Task: estimate the r²SCAN result for a neutral P interstitial in zinc-blende GaP (F-43m) (32-atom cell).
Answer: largest host-atom relaxation distance 0.739 Å

Task: estimate the GGA-PBEsol result for neutral Al_i in trigonal Al3As2Sb (P3m1, trigonal) (48 atoms per supercell).
Answer: largest host-atom relaxation distance 0.256 Å

Q: What does GGA-PBEsol give for a neutral Li interstitial in Si2GeSn (P-4m2) (32-atom cell)?
A: The largest host-atom relaxation distance is 0.053 Å.

Task: estimate the GGA-PBE result for neutral F_i in trigonal Sn5Si7 (P3m1, trigonal) (36 atoms per supercell).
Answer: largest host-atom relaxation distance 1.148 Å

Task: estimate the GGA-PBEsol result for a neutral Li interstitial in Ge2SiN4 (I-42d) (28-atom cell).
Answer: largest host-atom relaxation distance 0.225 Å

Task: estimate the GGA-PBEsol result for neutral Li_i in trigonal Ga2CO (P3m1, trigonal) (36 atoms per supercell).
Answer: largest host-atom relaxation distance 1.055 Å

Task: estimate the r²SCAN+rVV10 result for a neutral Te interstitial in 2H-MoTe2 (P63/mmc) (24-atom cell).
Answer: largest host-atom relaxation distance 0.412 Å

Task: estimate the GGA-PBEsol result for a neutral Cu interstitial in Cd3Ga2O6 (Cm) (33-atom cell).
Answer: largest host-atom relaxation distance 1.978 Å

Task: estimate the GGA-PBE result for neutral Nb_i in monoclinic LiAgTaNbO6 (C2, monoclinic) (30 atoms per supercell).
Answer: largest host-atom relaxation distance 0.546 Å

Q: What does r²SCAN give for a neutral Cu interstitial in NbSi2C3 (I-4m2) (30-atom cell)?
A: The largest host-atom relaxation distance is 0.269 Å.

Q: What does GGA-PBEsol give for neutral Cu_i in monoclinic In2Ga2AlP5 (Cm, monoclinic) (30 atoms per supercell)?
A: The largest host-atom relaxation distance is 0.061 Å.

Q: What does GGA-PBEsol give for neutral B_i in monoclinic Ti3PtSi4 (Pm, monoclinic) (32 atoms per supercell)?
A: The largest host-atom relaxation distance is 0.859 Å.

Task: estimate the GGA-PBEsol result for a neutral O interstitial in Al3GaN4 (Pm-3m) (32-atom cell).
Answer: largest host-atom relaxation distance 0.637 Å

Task: estimate the GGA-PBE result for a neutral O interstitial in MgZn2O3 (P63mc) (36-atom cell).
Answer: largest host-atom relaxation distance 0.794 Å

Task: estimate the GGA-PBEsol result for neutral N_i in hexagonal trinickel nitride (24 atoms per supercell).
Answer: largest host-atom relaxation distance 0.119 Å

Q: What does GGA-PBE give for neutral P_i in tetragonal InP (indium(III) phosphide) (I-4m2, tetragonal) (32-atom supercell at -1.5% (001) epitaxial strain)?
A: The largest host-atom relaxation distance is 0.920 Å.

Q: What does r²SCAN give for neutral V_O (next to 2 Si) in orthorhombic SnGeSi2O8 (Immm, orthorhombic) (36 atoms per supercell)?
A: The largest host-atom relaxation distance is 0.816 Å.

Q: What does r²SCAN give for neutral H_i in rhombohedral ordered AlAs0.5Sb0.5 (R3m, rhombohedral) (28 atoms per supercell)?
A: The largest host-atom relaxation distance is 0.485 Å.

Q: What does PBE+D3(BJ) give for a neutral W interstitial in WMo2ReS8 (Pmm2) (24-atom cell) (remark: doubtful: the cells may differ in a second way, such as a distortion that only some of them made, so their differences needn't come from the stated change)?
A: The largest host-atom relaxation distance is 1.980 Å.

Task: estimate the GGA-PBE result for neutral V_O (site 1 of 6) in orthorhombic ordered Hf0.75Zr0.25O2 (Amm2, orthorhombic) (24 atoms per supercell).
Answer: largest host-atom relaxation distance 0.088 Å

Task: estimate the GGA-PBEsol result for a neutral O interstitial in HfZrC2 (R-3m) (28-atom cell).
Answer: largest host-atom relaxation distance 0.160 Å

Q: What does rev-vdW-DF2 give for a neutral Cu interstitial in Sc2Ge2Te5 (P-3m1) (36-atom cell)?
A: The largest host-atom relaxation distance is 0.071 Å.

Task: estimate the GGA-PBE result for neutral V_Si (next to 2 C) in orthorhombic Si2C (disilicon carbide) (Imm2, orthorhombic) (30 atoms per supercell).
Answer: largest host-atom relaxation distance 0.528 Å

Task: estimate the GGA-PBEsol result for neutral V_Zr in trigonal Zr3Fe4Sb2 (P31m, trigonal) (27 atoms per supercell) (remark: doubtful).
Answer: largest host-atom relaxation distance 0.746 Å